[r2SCAN+D3(BJ)] ordered TaTe1.75S0.25 (space group Pm, #6): lattice constant a = 6.302 Å, lattice constant b = 3.637 Å, lattice constant c = 13.73 Å, density = 8.809 g/cm³, mean distance to the nearest neighbour = 2.697 Å, β of the conventional cell = 99.08 °
[TM] Pd5AuSn4 (space group Immm): density of states within about 0.2 eV of the Fermi level = 0.385 states/eV per atom